DFT results

Compound & Symmetry & Case & Functional & AMSET input static dielectric constant ε$_{0}$ & Effective polar optical phonon energy ħω_po [meV] \\
\hline
HgZnGeTe$_{4}$ & I$\bar{4}$, no. 82 & temperature: 600, bands: hse06, carriers: electrons, doping: 19 & phonons at Γ and the response to a field (r²SCAN+rVV10) & 15.6 & 14 \\